Task: estimate the SCAN+rVV10 result for cadmium magnesium zinc oxide (Cd₂Mg₃ZnO₆) (Cm).
Answer: direction-averaged hole mass mh (harmonic mean) 1.000 mₑ

Q: What does optB88-vdW give for magnesium niobium nitride (Mg₂NbN₃) (C2/c)?
A: The direction-averaged hole mass mh (harmonic mean) is 0.647 mₑ.

Task: estimate the r2SCAN result for Rb₂HgGeSe₄ (I4̄2m).
Answer: direction-averaged hole mass mh (harmonic mean) 0.766 mₑ

Task: estimate the r2SCAN+D3(BJ) result for rubidium scandium oxide (RbScO₂) (I4̄2d).
Answer: direction-averaged hole mass mh (harmonic mean) 2.000 mₑ

Q: What does PBEsol give for barium lead zirconium oxide (BaPbZr₂O₆) (Imm2)?
A: The direction-averaged hole mass mh (harmonic mean) is 1.179 mₑ and the maximum zone-centre vibrational frequency of the computational cell is 788.9 cm^-1.

Q: What does PBEsol give for gallium aluminum arsenide (Ga₄AlAs₅) (Cm)?
A: The direction-averaged hole mass mh (harmonic mean) is 0.100 mₑ.

Q: What does optB88-vdW give for Al₃B₅N₅P₃ (Cm)?
A: The direction-averaged hole mass mh (harmonic mean) is 0.499 mₑ.

Q: What does PBEsol+D3 give for NaSe (P63/mmc) (remark: doubtful)?
A: The direction-averaged hole mass mh (harmonic mean) is 0.435 mₑ.

Task: estimate the r2SCAN result for Be2CdSe3 (Fdd2).
Answer: direction-averaged hole mass mh (harmonic mean) 0.468 mₑ

Task: estimate the r2SCAN result for AgTaSe₂S (Cmc2₁) (remark: doubtful: the gap is so narrow that the bands may be inverted).
Answer: direction-averaged hole mass mh (harmonic mean) 0.396 mₑ

Task: estimate the LDA result for lanthanum copper oxide (La₃CuO₆) (P2/m).
Answer: direction-averaged hole mass mh (harmonic mean) 2.579 mₑ

Task: estimate the r2SCAN result for sodium indium rhodium selenide (Na₄In₃RhSe₈) (R3̄m) (remark: doubtful).
Answer: direction-averaged hole mass mh (harmonic mean) 0.949 mₑ

Task: estimate the r2SCAN+D3(BJ)-ATM result for Ag₂CdSiSSe₃ (Cm).
Answer: direction-averaged hole mass mh (harmonic mean) 0.740 mₑ

Task: estimate the r2SCAN+D3(BJ) result for a 2D sheet of magnesium nickel bromide (Mg₂NiBr₆) (C2/m) (2 layers thick).
Answer: direction-averaged hole mass mh (harmonic mean) 0.822 mₑ and maximum atom-resolved spin moment 1.553 Bohr magnetons

Task: estimate the OFR2 result for tin gold fluoride (SnAu₂F₈) (P1̄) (remark: doubtful).
Answer: direction-averaged hole mass mh (harmonic mean) 5.867 mₑ

Task: estimate the HSEsol+SOC result for KGeTe₃ (P1̄) (remark: doubtful).
Answer: direction-averaged hole mass mh (harmonic mean) 0.738 mₑ